Calculated properties

According to r²SCAN, PrNiRhAs2 [P4/nmm] has a formation energy of -0.97 eV/atom.